DFT results

- cesium lithium platinum selenide CsLiPtSe3 (C2/m): PBE V/N 28 Å³/atom
- lithium iridium fluoride LiIrF4 (P2/c), spin polarization neglected: r2SCAN density ρ 6.83 g/cm3, cohesive energy 4.10 eV/atom
- F3O3PSr2 (P1): r2SCAN density ρ 4.10 g/cm3, energy relative to competing phases 22 meV atom⁻¹, cohesive energy 5.48 eV/atom
- cesium cobalt oxide Cs3Co2O5 (P1): r2SCAN+U density ρ 4.97 g/cm3, energy relative to competing phases 42 meV atom⁻¹
- Ti4Co3Ni9 (P63/mmc): r2SCAN density ρ 8.11 g/cm3, energy relative to competing phases 31 meV atom⁻¹, cohesive energy 5.04 eV/atom, density of states at the Fermi level 0.44 per eV per atom
- rubidium potassium gold arsenide RbKAuAs (Pmmn): HSE06 computed E_g (direct) 1.53 eV
- Be3Se2S (Cmc21): HSEsol computed energy band gap 4.0 eV
- F12Sb3Y (R3m): r2SCAN+D3 V/N 18 Å³/atom
- MnPO4·6H2O (P1): r2SCAN+U+rVV10 density ρ 2.29 g/cm3, energy relative to competing phases 35 meV atom⁻¹
- nickel iron vanadium oxide NiFe2VO6 (Pc): r2SCAN energy relative to competing phases 47 meV atom⁻¹, cohesive energy 5.42 eV/atom
- CCrO3 (C2/c): r2SCAN+U formation enthalpy -1.7 eV/atom
- S2SeZr (Pm): HSE06 computed E_g (direct) 1.53 eV
- BaNiF4 (Cmc21): PBE largest atom-resolved magnetic moment 1.59 μB, magnetic polarization J 0.00 T, energy advantage of parallel spin alignment over the best alternative arrangement -77 meV per magnetic atom [measured: ordered moment 2 μB (for Ni, approximate; moments along b axis)]
- potassium chromium oxide K4Cr5O10 (R-3m): HSE06 computed energy band gap 0.0 eV
- molybdenum iron silicide Mo2Fe3Si (P6_3/mmc): r2SCAN formation enthalpy -0.2 eV/atom
- mercury tin fluoride HgSnF6 (R-3): HSE06 computed E_g (direct) 4.51 eV